First-principles data

r²SCAN predicts that Nb5VMn4 in P4/mmm has a bulk modulus of 212 GPa.